Calculated properties

## Zn3Y2Gd (space group P4/mmm)
the free ion's multiplets results
free f ion's effective moment at 300 K: 7.9 μB

## Ce4Li2N4S3 (space group R3m)
the free ion's multiplets results
free f ion's effective moment at 300 K: 0.00 μB

## EuLaAsSe (space group P4/mmm)
the free ion's multiplets results
free f ion's effective moment at 300 K: 7.9 μB

## YbHCl (space group P4/nmm)
the free ion's multiplets results
free f ion's effective moment at 300 K: 0.00 μB

## EuSiF6 (space group R-3m)
the free ion's multiplets results
free f ion's effective moment at 300 K: 7.9 μB